First-principles data

Calculations on Zn on Si's site at the 30° Shockley partial in Si in Fd-3m (Burgers vector 1/6⟨112⟩, line along ⟨110⟩, glide plane (111), core structure: glide set, with its core atoms paired along the line, one defect per 15.4 Å of line) with r²SCAN (remark: not checked against measurements) yield a Fermi level above the bulk VBM at which the defect at the core changes between charge states 0 and -1 of 0.46 eV, a bulk defect level (+1/0) above Ev of 0.01 eV, a bulk defect level (0/-1) above Ev of 0.16 eV and a bulk defect level (-1/-2) above Ev of 0.45 eV.